CoIrSi (Pnma) | DFT-r2SCAN | atomic volume 12.2 Å³ per atom
orthorhombic Zn₂BaO₃ (Immm) | DFT-r2SCAN | crystal density 6.59 g cm⁻³ | decomposition energy (negative if stable) 23 meV/atom | cohesive energy 4.28 eV/atom
TiVCN (P4/nmm) | DFT-r2SCAN | heat of formation -1.23 eV/atom
cubic Co₃Bi₃O₁₁ (Pn-3) | DFT-r2SCAN | bulk modulus B 178 GPa
Ta3NbNi2 (Cmmm), (130) surface, no spin | DFT-r2SCAN | surface energy per unit area 2.79 J/m2
tetragonal SnLa₂ (I4/mmm), (103) face | r2SCAN+rVV10 | surface energy per unit area 0.91 J/m2
Zn2P2S6 (P-1) | r2SCAN+rVV10 | computed smallest direct gap 3.36 eV
trigonal Al₇Ru₂Ni₆Si₂ (P-31m) | DFT-r2SCAN | bulk modulus B 184 GPa